With SevenNet-l3i5 (machine-learned potential), we obtain for Cr₃Al (No. 225) a lowest optical-branch frequency at the BZ center (negative for an imaginary mode) of 38.81 1/cm.

Calculations on FePdPt₂ (No. 123) with DFT-HSE06 yield a lowest optical-branch frequency at the BZ center (negative for an imaginary mode) of 112.8 1/cm.

With DFT-r2SCAN, we obtain for SiGe₄C (No. 156) (under 6 GPa pressure) a lowest optical-branch frequency at the BZ center (negative for an imaginary mode) of 64.57 1/cm.

With DFT-PBEsol, we obtain for HfZr₂Au (No. 123) a lowest optical-branch frequency at the BZ center (negative for an imaginary mode) of 73.07 1/cm.

Calculations on Cd₃Zn₂Se₂Te₃ (No. 44) (under biaxial strain of +2% in the (010) plane) with DFT-PBEsol yield a lowest optical-branch frequency at the BZ center (negative for an imaginary mode) of 29.63 1/cm.

With MACE-MPA-0 (machine-learned potential), we obtain for Ti₂Sn (No. 139) a lowest optical-branch frequency at the BZ center (negative for an imaginary mode) of 170.7 1/cm.

With DFT-PBEsol, we obtain for Cd₂Mg₃S₂Te₃ (No. 160) (under biaxial strain of +2% in the (0001) plane) a lowest optical-branch frequency at the BZ center (negative for an imaginary mode) of 23.16 1/cm.

Calculations on HfN (No. 189) with SevenNet-0 (machine-learned potential) yield a lowest optical-branch frequency at the BZ center (negative for an imaginary mode) of 80.24 1/cm.